Computed values

clean Mo(110) surface, C atom (in C2H6N; bonded to 3 H and N; one of 2 alike) of reacted Mo(NtBu)2(NMe2)2 (split into C10H24MoN3 (on Mo) and C2H6N (on Mo)), coverage 0.65 per nm²
functional: r2SCAN ΔSCF on r2SCAN+rVV10 geometries
remark: not checked against measurements; other products may be lower
core-level C 1s binding-energy shift (relative to C bonded to 3 H and N in gaseous Mo(NtBu)2(NMe2)2, after adding the adsorbate-free surface's work function): -0.63 eV
initial-state part of the C 1s shift (relative to C bonded to 3 H and N in gaseous Mo(NtBu)2(NMe2)2, after adding the adsorbate-free surface's work function): 1.70 eV
final-state (screening) part of the C 1s shift (relative to C bonded to 3 H and N in gaseous Mo(NtBu)2(NMe2)2, after adding the adsorbate-free surface's work function): -2.33 eV